Crystal  System  Functional  Remark  Initial-state contribution to the O 1s binding energy shift from the average over O atoms in the defect-free film [eV]  Initial-state O 1s core-level shift (CLS) from the same atom's binding energy in the pristine structure [eV]
amorphous InGaZnO4  O atom (bonded to 3 In and 1 Ga; 3.34 Å from the defect) at an O vacancy holding two H (charge +2; as one H on metal and a hydroxyl; the missing O was bonded to 3 In; nearest metals In at 2.0 Å, In at 2.1 Å, In at 2.3 Å, Zn at 3.1 Å and In at 3.2 Å)  r2SCAN  not checked against measurements; a learned potential made the glass; without the cell's charged background, about 0.2 eV higher per unit of positive charge; with the core hole its sign may differ  0.73  0.05